DFT results

Formula & Case & Theory & Bond distance of the new Si-Cl bond in the final state [Å] \\
\hline
H-passivated Si(110) with a single H bonded to every outermost Si atom & reaction Si-H* + SiH3Cl → Si-Cl* + SiH4, 1.25 nm² supercell & r²SCAN+rVV10 & 2.09 \\